{"formula": "CaBe2As2", "sg": "P-3m1", "xc": "r²SCAN", "density [g/cc]": 3.92, "energy above the convex hull of competing phases [meV atom⁻¹]": -112, "cohesive energy Ec [eV per atom]": 3.84}
{"formula": "Re2Ni2OsIr", "sg": "P2_1/m", "xc": "r²SCAN", "total magnetic moment per atom [Bohr magnetons per atom]": 0.00}
{"formula": "CuSnVS4", "sg": "Imma", "case": "double counting: fixed, kelvin: 600", "xc": "PBEsol+DMFT at 600 K with a fixed double counting, paramagnetic", "Eg (DMFT, paramagnetic) [eV]": 0.0, "largest dynamically screened local magnetic moment along a single axis in the paramagnetic phase (DMFT) [μB]": 2.1, "highest DMFT-calculated instantaneous local moment along the quantization axis [μB]": 2.46}
{"formula": "Fe3Co4Ga", "sg": "Im-3m", "case": "transition: Curie", "xc": "PBE force theorem, mean field", "Curie point from molecular-field theory with force-theorem exchange constants [K]": 1833}
{"formula": "AgCdInI6", "sg": "C2", "xc": "GGA-PBE", "density [g/cc]": 2.41, "cohesive energy Ec [eV per atom]": 1.98}
{"formula": "YCrI", "sg": "P-3m1", "xc": "r2SCAN+rVV10", "enthalpy of formation [eV per atom]": -0.66}
{"formula": "FeWO4Cl", "sg": "P4/nmm", "xc": "r2SCAN+U+rVV10", "density [g/cc]": 4.92, "energy above the convex hull of competing phases [meV atom⁻¹]": 53}
{"formula": "ordered Hf0.5Ti1.5Mo", "sg": "Imm2", "xc": "GGA-PBE", "bulk modulus B [GPa]": 145}
{"formula": "LiMgAuC4", "sg": "C2", "xc": "DD-r2SCANH with spin-orbit coupling", "DD-r²SCANH direct–fundamental gap difference Eg,dir − Eg [eV]": 0.62}
{"formula": "Na4FeO3", "sg": "Cm", "xc": "r²SCAN", "largest atom-resolved magnetic moment [μB]": 3.08, "magnetisation μ0M [T]": 0.00, "FM stabilisation energy against the most favourable competing order [meV per magnetic atom]": -26}
{"formula": "NaFe3O2N2", "sg": "Pc", "xc": "r²SCAN", "density [g/cc]": 4.30, "energy above the convex hull of competing phases [meV atom⁻¹]": 90, "cohesive energy Ec [eV per atom]": 4.67}
{"formula": "YAgSn", "sg": "P63mc", "xc": "GGA-PBE", "average volume per atom [Å3/atom]": 24.1}